Calculated properties

amorphous gallium-zinc oxide (5:1 Ga:Zn), Ga atom (neighbours O at 1.90, 1.90, 1.94, 1.95 and 2.00 Å; nearest metal Ga at 2.98 Å; 4.97 Å from the defect) at an O vacancy (charge +1; the missing O was bonded to 1 Ga and 2 Zn; nearest metals Ga at 1.9 Å, Zn at 2.3 Å, Zn at 2.5 Å, Ga at 3.3 Å and Ga at 3.5 Å)
functional: DFT (r2SCAN)
remark: a learned potential made the glass; this form is never the stable one in HSE06
s contribution to the local spin moment in the PAW sphere: 0.004 electrons
atomic p spin population (PAW sphere): 0.003 electrons
on-site d spin population (PAW sphere): 0.001 electrons

acetylacetone (enol) adsorbed on TiN(111), with a full layer of O in the places of the next N, molecular adsorbate, areal density 1.08 nm⁻²
functional: vdW-DF2
remark: an idealized termination; at best metastable, as a reacted form is lower in r2SCAN+rVV10; a bond of the surface opens
minimum O-Ti distance between adsorbate O and surface Ti: 1.95 angstrom